DFT results

Compound	Symmetry	Case	Theory	Remark	Result
bixbyite yttrium sesquioxide	-	Ca_Y-Si_Y	r²SCAN	-	E_bind ((Ca_Y–Si_Y)^+ from Ca_Y^- + Si_Y^2+, > 0 is attractive) 0.78 eV; E_bind ((Ca_Y–Si_Y)^0 from Ca_Y^- + Si_Y^+, > 0 is attractive) 0.46 eV; E_bind ((Ca_Y–Si_Y)^2- from Ca_Y^- + Si_Y^-, > 0 is attractive) -0.19 eV
monoclinic hafnium(IV) oxide	P21/c	C_O-S_O	PBE0	C_O–S_O(+4) may not be converged; a level of C_O–S_O may be missing	E_bind ((C_O–S_O)^4+ from C_O^4+ + S_O^0, > 0 is attractive) 1.30 eV
carbon	Fd-3m	O_C-V_C	HSE	-	E_bind (Fermi level at the valence band maximum, > 0 is attractive) 3.89 eV; E_bind (Fermi level in the middle of the gap, > 0 is attractive) 4.86 eV; E_bind (Fermi level at the conduction band minimum, > 0 is attractive) 3.16 eV; E_bind (neutral defects, > 0 is attractive) 5.27 eV
4H-carborundum	-	N_i-N_i	HSE	N_i can rearrange into a lower defect	E_bind (Fermi level at the conduction band minimum, > 0 is attractive) 0.96 eV; E_bind (neutral defects, > 0 is attractive) 2.42 eV
beta-gallium sesquioxide	-	Hf_Ga-Ti_Ga	r²SCAN	-	E_bind ((Hf_Ga–Ti_Ga)^2+ from Hf_Ga^+ + Ti_Ga^+, > 0 is attractive) -0.28 eV; E_bind ((Hf_Ga–Ti_Ga)^+ from Hf_Ga^+ + Ti_Ga^0, > 0 is attractive) 0.11 eV
cubic boron monoarsenide	-	C_As-C_As	HSE	-	E_bind ((C_As–C_As)^0 from C_As^- + C_As^- + 2 h⁺, > 0 is attractive) 0.03 eV; E_bind ((C_As–C_As)^2- from C_As^- + C_As^-, > 0 is attractive) -0.73 eV
monoclinic ZrO2	P21/c	Ge on Zr's site next to Ti on Zr's site	HSE	-	E_bind ((Ge_Zr–Ti_Zr)^+ from Ge_Zr^+ + Ti_Zr^0, > 0 is attractive) 0.36 eV; E_bind ((Ge_Zr–Ti_Zr)^0 from Ge_Zr^0 + Ti_Zr^0, > 0 is attractive) 0.22 eV; E_bind ((Ge_Zr–Ti_Zr)^2- from Ge_Zr^2- + Ti_Zr^0, > 0 is attractive) 0.22 eV; E_bind ((Ge_Zr–Ti_Zr)^3- from Ge_Zr^2- + Ti_Zr^-, > 0 is attractive) -0.14 eV
diamond cubic Si	Fd-3m	S on Si's site next to Sb on Si's site	HSE	-	E_bind (Fermi level at the valence band maximum, > 0 is attractive) -0.41 eV; E_bind (Fermi level in the middle of the gap, > 0 is attractive) 0.70 eV; E_bind (Fermi level at the conduction band minimum, > 0 is attractive) 1.12 eV; E_bind (neutral defects, > 0 is attractive) 1.12 eV
β-trisilicon tetranitride	-	O_N-P_Si	HSE	-	E_bind (Fermi level at the valence band maximum, > 0 is attractive) -1.29 eV; E_bind (Fermi level in the middle of the gap, > 0 is attractive) 0.88 eV
InGaZnO4	P2/m	Si on Ga's site next to a vacancy of Zn, an ordered alloy	HSE	-	E_bind ((Si_Ga–V_Zn)^- from Si_Ga^+ + V_Zn^2-, > 0 is attractive) 0.92 eV
α-aluminum(III) oxide	R-3c	H_i-O_i	HSE	-	E_bind (Fermi level in the middle of the gap, > 0 is attractive) 1.42 eV; E_bind (neutral defects, > 0 is attractive) 2.75 eV
wurtzite GaN	P63mc	As on N's site next to interstitial Li	HSE	-	E_bind ((As_N–Li_i)^2+ from As_N^+ + Li_i^+, > 0 is attractive) -0.10 eV; E_bind ((As_N–Li_i)^+ from As_N^0 + Li_i^+, > 0 is attractive) 0.29 eV
α-quartz silicon(IV) oxide	P3221	Ga_Si-H_i	r²SCAN	-	E_bind ((Ga_Si–H_i)^+ from Ga_Si^0 + H_i^+, > 0 is attractive) 0.88 eV; E_bind ((Ga_Si–H_i)^0 from Ga_Si^- + H_i^+, > 0 is attractive) 1.87 eV; E_bind ((Ga_Si–H_i)^2- from Ga_Si^- + H_i^-, > 0 is attractive) -0.91 eV
indium monophosphide	-	O_P-V_P	r²SCAN	the host may rearrange around O_P–v_P(0)	E_bind ((O_P–V_P)^0 from O_P^+ + V_P^-, > 0 is attractive) 0.73 eV
aluminium nitride	-	Mg_Al-V_Al	HSE	Mg_Al–v_Al(+2) can rearrange into a lower defect; the host may rearrange around Mg_Al–v_Al(+2); Mg_Al–v_Al can rearrange into a lower defect; v_Al can rearrange into a lower defect	E_bind (Fermi level at the valence band maximum, > 0 is attractive) 0.53 eV
ordered Hf0.5Zr0.5O2	Pc	La_Hf-Ta_Hf, an ordered alloy	r²SCAN	some electrons of La_Hf–Ta_Hf(-3) may be the host's own	E_bind ((La_Hf–Ta_Hf)^3- from La_Hf^- + Ta_Hf^2-, > 0 is attractive) 0.05 eV
gallium monoarsenide	-	B_Ga-Si_As	r²SCAN	B_Ga–Si_As(-1) can rearrange into a lower defect	E_bind ((B_Ga–Si_As)^- from B_Ga^0 + Si_As^-, > 0 is attractive) 0.27 eV
zinc-blende AlAs	F-43m	Be on Al's site next to Si on Al's site	HSE	-	E_bind (Fermi level at the valence band maximum, > 0 is attractive) 0.36 eV; E_bind (Fermi level in the middle of the gap, > 0 is attractive) 0.36 eV; E_bind (Fermi level at the conduction band minimum, > 0 is attractive) 0.36 eV; E_bind (neutral defects, > 0 is attractive) 2.46 eV
calcium difluoride	Fm-3m	V_F-H_i	r²SCAN	the atom fills the vacancy	E_bind ((V_F–H_i)^0 from V_F^+ + H_i^-, > 0 is attractive) 2.32 eV
argutite (germanium(IV) oxide)	-	F_O-Sb_Ge	r²SCAN	-	E_bind ((F_O–Sb_Ge)^2+ from F_O^+ + Sb_Ge^+, > 0 is attractive) -0.76 eV
zinc monoxide	-	Na_Zn-S_O	HSE	a level of Na_Zn may be missing; the host may rearrange around S_O(+2)	E_bind ((Na_Zn–S_O)^3+ from Na_Zn^- + S_O^2+ + 2 h⁺, > 0 is attractive) 3.12 eV; E_bind ((Na_Zn–S_O)^+ from Na_Zn^- + S_O^2+, > 0 is attractive) 1.52 eV
hafnium(IV) silicate	I41/amd	N_O-N_O	PBE0	-	E_bind ((N_O–N_O)^2+ from N_O^+ + N_O^+, > 0 is attractive) 3.27 eV; E_bind ((N_O–N_O)^+ from N_O^0 + N_O^+, > 0 is attractive) 2.46 eV; E_bind ((N_O–N_O)^0 from N_O^0 + N_O^0, > 0 is attractive) 1.31 eV; E_bind ((N_O–N_O)^2- from N_O^- + N_O^-, > 0 is attractive) -0.37 eV
magnesium monoxide	-	N_O-N_O	PBE0	-	E_bind ((N_O–N_O)^3+ from N_O^+ + N_O^2+, > 0 is attractive) 4.03 eV; E_bind ((N_O–N_O)^2+ from N_O^+ + N_O^+, > 0 is attractive) 2.80 eV; E_bind ((N_O–N_O)^- from N_O^- + N_O^0, > 0 is attractive) 0.45 eV; E_bind ((N_O–N_O)^2- from N_O^- + N_O^-, > 0 is attractive) -0.52 eV
bixbyite diindium trioxide	Ia-3	Mg_In-Si_In	HSE	the host may rearrange around Mg_In–Si_In(+2); the host may rearrange around Mg_In(+1)	E_bind ((Mg_In–Si_In)^2+ from Mg_In^+ + Si_In^+, > 0 is attractive) 0.83 eV
2H-WS2	P63/mmc	C on S's site next to a vacancy of S	r²SCAN	-	E_bind ((C_S–V_S)^0 from C_S^0 + V_S^0, > 0 is attractive) 1.12 eV; E_bind ((C_S–V_S)^- from C_S^- + V_S^0, > 0 is attractive) 0.63 eV
2H-WSe2	P63/mmc	vacancy of Se next to a vacancy of W	HSE	v_Se–v_W(-3) may not be converged	E_bind (Fermi level at the conduction band minimum, > 0 is attractive) 1.53 eV
hexagonal lanthanum sesquioxide	P-3m1	Ge_La-N_O	HSE	-	E_bind ((Ge_La–N_O)^0 from Ge_La^+ + N_O^-, > 0 is attractive) 1.03 eV
rhombohedral lanthanum aluminium oxide	-	Hf_Al-V_Al	HSE	the host may rearrange around Hf_Al–v_Al(+2); the host may rearrange around v_Al(+1)	E_bind ((Hf_Al–V_Al)^2+ from Hf_Al^+ + V_Al^+, > 0 is attractive) -0.02 eV
anatase (titanium(IV) oxide)	-	F_O-N_O	HSE	F_O–N_O(+8) may not be converged; the host may rearrange around N_O(+7); N_O(+7) may not be converged	E_bind ((F_O–N_O)^8+ from F_O^+ + N_O^7+, > 0 is attractive) -1.38 eV
cadmium(II) telluride	-	As_Te-Cl_Te	HSE	the host may rearrange around As_Te–Cl_Te(+2); the host may rearrange around As_Te(+1)	E_bind ((As_Te–Cl_Te)^2+ from As_Te^+ + Cl_Te^+, > 0 is attractive) 0.14 eV
zircon (ZrSiO4)	-	F_O-P_Si	r²SCAN	-	E_bind ((F_O–P_Si)^2+ from F_O^+ + P_Si^+, > 0 is attractive) -1.17 eV
zinc-blende Si0.5Ge0.5	-	C_Si-V_Si, an ordered alloy	HSE	C_Si–v_Si can rearrange into a lower defect; C_Si(0) can rearrange into a lower defect	E_bind ((C_Si–V_Si)^+ from C_Si^0 + V_Si^+, > 0 is attractive) 0.14 eV; E_bind ((C_Si–V_Si)^- from C_Si^0 + V_Si^-, > 0 is attractive) 0.08 eV